DFT results

PBEsol against the same mixture relaxed again run on Cu2SrO2 (I4_1/amd), compare: mixture finished: energy in PBEsol above the mixture of its competing phases = 25 meV per atom
PBEsol against the same mixture relaxed again run on Al4AgO7 (C2/m), compare: mixture finished: energy in PBEsol above the mixture of its competing phases = 78 meV per atom
PBEsol against the same mixture relaxed again run on Co2HfSi (Fm-3m), compare: mixture finished: energy in PBEsol above the mixture of its competing phases = 163 meV per atom
PBEsol against the same mixture relaxed again run on Ti4KGeO2Te2 (P4/mmm), compare: mixture finished: energy in PBEsol above the mixture of its competing phases = 43 meV per atom
PBEsol against the same mixture relaxed again run on Ga2AlSe3 (P-31m), compare: mixture finished: energy in PBEsol above the mixture of its competing phases = 47 meV per atom
PBEsol against the same mixture relaxed again run on Ta24BeBa5O66 (P1), compare: mixture finished: energy in PBEsol above the mixture of its competing phases = 8 meV per atom
PBEsol against the same mixture relaxed again run on Be4Pd3Ni (P4/mmm), compare: mixture finished: energy in PBEsol above the mixture of its competing phases = 10 meV per atom
PBEsol against the same mixture run on Mg23Tb6 (Fm-3m), compare: mixture finished: energy in PBEsol above the mixture of its competing phases = 31 meV per atom
PBEsol against the same mixture relaxed again run on Fe3Ta (P6_3/mmc), compare: mixture finished: energy in PBEsol above the mixture of its competing phases = 156 meV per atom
PBEsol against the same mixture relaxed again run on Pd3CuAs8 (R-3), compare: mixture finished: energy in PBEsol above the mixture of its competing phases = 27 meV per atom
PBEsol against the same mixture relaxed again run on V3NbO10 (P2_1), compare: mixture finished: energy in PBEsol above the mixture of its competing phases = 16 meV per atom
PBEsol against the same mixture relaxed again run on Nb3Y6C8 (P-31m), compare: mixture finished: energy in PBEsol above the mixture of its competing phases = 71 meV per atom
PBEsol against the same mixture relaxed again run on OsSc2 (I4/mmm), compare: mixture finished: energy in PBEsol above the mixture of its competing phases = -11 meV per atom